We ran HSE06 on In3AlAs2Sb2 (Amm2) (on the lattice of In3AlP2Sb2) and found that its theoretical lowest direct band-gap energy E_dir is 0.659 eV. We ran DD-r2SCANH on AuS₂Cl (C222₁) and found that its theoretical lowest direct band-gap energy E_dir is 2.055 eV.